{"formula": "cubic Mg₂TiVRh₄", "sg": "#227", "xc": "GGA-PBEsol", "bulk modulus B [GPa]": 187}
{"formula": "ZrZn", "sg": "Pm-3m", "xc": "r2SCAN meta-GGA", "bulk modulus B [GPa]": 115}
{"formula": "triclinic In₈Al₈Se₇S₉", "sg": "#2", "xc": "r2SCAN meta-GGA", "calculated band gap Eg [eV]": 1.86}
{"formula": "tetragonal SmTc₂Ge₂(105)", "sg": "#139", "xc": "r2SCAN meta-GGA", "electron work function [eV]": 3.75}